{"formula": "monoclinic (P21/c) ZrO2 with Ti on 6.25% of the cation sites", "case": "stress-free, one quasi-random Zr30Ti2O64 cell", "xc": "r2SCAN+rVV10", "effective coordination number of Ti": 5.7, "mean bond length of Ti [Å]": 2.009, "effective coordination number of Zr": 6.7, "mean bond length of Zr [Å]": 2.140, "effective coordination number of O": 3.4, "mean bond length of O [Å]": 2.132}
{"formula": "pristine (111) facet of Cu", "case": "ordered monolayer of the amine C10H6F17N (R-NH2 → RNH2*, R = 1H,1H,2H,2H-perfluorodecyl), grafting density 2.6 molecules/nm², 1 per simulation cell", "xc": "r2SCAN+rVV10 on rev-vdW-DF2 geometries", "remark": "not checked against measurements", "reaction energy per molecule (from the uncoated surface and the gas, negative if favourable) [eV]": -1.60, "work function of the uncoated surface [eV]": 4.97}
{"formula": "amorphous In-Ga-Zn oxide (In:Ga:Zn = 2:3:1)", "case": "O atom (bonded to 2 In, 1 Ga and 1 Zn at 1.97 to 2.22 Å), defect-free, quenched sample 2", "xc": "r2SCAN", "remark": "such values missed their lab check; a learned potential made the glass", "quadrupole coupling C_Q of ¹⁷O [MHz]": -1.76, "field-gradient asymmetry η": 0.54}
{"formula": "CH3CH2O adsorbed on Mo(110) precovered with 2.7 CH2CHCH2 per nm²", "case": "1.12 nm² cell", "xc": "rev-vdW-DF2", "net Bader charge on the adsorbate [e]": -0.64, "work function change on adsorption [eV]": -0.36, "highest harmonic wavenumber of the adsorbate [cm-1]": 3017}
{"formula": "Rh", "sg": "No. 225", "case": "randomly distributed B interstitials, defect-to-lattice-site ratio 5.8:100", "xc": "PBEsol", "typical distance from B to the nearest B [Å]": 3.56, "typical distance from B to the nearest Rh [Å]": 2.02, "typical distance from Rh to the nearest Rh [Å]": 2.61}
{"formula": "SiClI3 adsorbate on Ru/Si-terminated RuSi(110) in the CsCl structure", "xc": "rev-vdW-DF2", "remark": "some starts fell apart, so it may be short-lived", "shortest bond from adsorbate I to surface Ru [Å]": 2.79, "Cl-Si bond length within the adsorbate [Å]": 2.07, "longest Si-I bond length within the adsorbate [Å]": 2.55}
{"formula": "gas-phase dissociative electron attachment e⁻ + AsH(tBu) → AsH⁻ + tBu", "xc": "PBE0-D3(BJ)//ωB97X-D3(BJ)", "remark": "not checked against measurements", "thermochemical threshold energy at 0 K [eV]": 1.12}
{"formula": "antiperovskite TlCa3N", "case": "r2SCAN-relaxed structure", "xc": "HSE06 + Boltzmann transport with a constant mean free path", "remark": "the same calculation in r2SCAN missed its lab check; the mean Hall coefficient's sign depends on the scattering that is assumed", "ordinary weak-field Hall coefficient at 295 K (negative if electron-like) [×10⁻¹⁰ m³/C]": -0.302}
{"formula": "gaseous WFCl2⁺", "case": "triplet, cation of: dichlorofluorotungsten", "xc": "ωB97X-D3(BJ)", "remark": "a ground state's spin is unsure", "harmonic wavenumber (mode 1 of 6 in ascending order) [cm-1]": 63, "harmonic wavenumber (mode 2 of 6 in ascending order) [cm-1]": 83, "harmonic wavenumber (mode 3 of 6 in ascending order) [cm-1]": 130, "harmonic wavenumber (mode 4 of 6 in ascending order) [cm-1]": 459, "harmonic wavenumber (mode 5 of 6 in ascending order) [cm-1]": 487, "harmonic wavenumber (mode 6 of 6 in ascending order) [cm-1]": 793}
{"formula": "neutral Ga atom interacting with a neutral Y atom in vacuum", "case": "lowest-energy state found, zero impact parameter, as a function of c.m. collision energy", "xc": "scalar-relativistic r2SCAN", "remark": "not checked against measurements", "distance of closest approach (at 1000 eV) [Å]": 0.610, "distance of closest approach (at 3000 eV) [Å]": 0.4286}
{"formula": "HfSiO4", "sg": "No. 141", "case": "point defect B_{Si}, charge 0, spin 1/2, about Cs symmetry, nucleus: B with 4 O at 1.45 to 1.63 Å, part of the defect, 1.63 Å from the atom with the most spin", "xc": "HSE06", "quadrupole coupling eQVzz/h of ¹¹B [MHz]": 1.76, "field-gradient asymmetry η": 0.19, "net spin on the atom (in its Voronoi cell) [electrons]": -0.014, "net s spin on the atom (in its PAW sphere) [electrons]": -0.003, "net p spin on the atom (in its PAW sphere) [electrons]": -0.012}
{"formula": "α-quartz GeO2", "case": "interstitial lithium diffusion, path: the lowest for long-range travel along one line, charge +1", "xc": "PBEsol", "remark": "not checked against measurements", "lowest principal value of the saddle's elastic dipole less the ground state's orientation average (positive if it expands the crystal) [eV]": -1.2, "middle principal value of the saddle's elastic dipole less the ground state's orientation average (positive if it expands the crystal) [eV]": -1.0, "highest principal value of the saddle's elastic dipole less the ground state's orientation average (positive if it expands the crystal) [eV]": 2.3}